Simulation summary

| Formula | Space group | Theory | Result |
|---|---|---|---|
| MnPt3Te8 | R-3m, rhombohedral | r2SCAN+rVV10 | states at Fermi level with spin-orbit coupling 0.32 per eV per atom |
| Li2AuCd2 | C2/m, monoclinic | r2SCAN | states at Fermi level with spin-orbit coupling 0.29 per eV per atom |
| La5Pt2Ge5 | C2/m, monoclinic | r2SCAN | states at Fermi level with spin-orbit coupling 0.43 per eV per atom |
| Ra4SbBr4 | C2/m | r2SCAN+rVV10 | states at Fermi level with spin-orbit coupling 0.44 per eV per atom |
| Hf4BC2 | Cmcm, orthorhombic | r2SCAN | states at Fermi level with spin-orbit coupling 0.42 per eV per atom; cohesive energy with spin-orbit coupling 7.31 eV/atom |
| Y6PtSe5 | C2/m, monoclinic | r2SCAN | states at Fermi level with spin-orbit coupling 0.28 per eV per atom |
| Hf6IrAs2 | P-62m, hexagonal | r2SCAN | states at Fermi level with spin-orbit coupling 0.52 per eV per atom |
| Mg8NiAu2 | C2/m | r2SCAN | states at Fermi level with spin-orbit coupling 0.36 per eV per atom |